Calculated properties

- pristine Si(100) in the p(2×2) asymmetric-dimer structure, one impact of a neutral 25 eV Br atom, normal incidence, aimed 0.1 Å from the topmost Si atom, impact parameters 0.10 Å to top-layer Si and 1.82 Å to Si lying 1.4 Å below the top, slab temperature 0 K: RPBE on r²SCAN geometries (remark: not checked against measurements; not converged with the k-mesh; one trajectory, not a mean) net reaction energy of the Br impact, relaxed slab with Br and all ejecta at rest, against the untouched slab and free projectile 2.41 eV